Simulation summary

When orthorhombic BiYO<sub>2</sub>Se (Cmcm, No. 63) is calculated with HSE06 hybrid DFT, the formation energy referenced to the I4/mmm phases of Bi<sub>2</sub>O<sub>2</sub>Se and Y<sub>2</sub>O<sub>2</sub>Se is 7.347 meV/atom.